Calculated properties

[GGA-PBEsol] CoNiC2 (Pm): average first-shell bond length around the C site = 1.979 angstrom
[r2SCAN meta-GGA] Ta3NbC5 (Cm): average first-shell bond length around the C site = 2.207 angstrom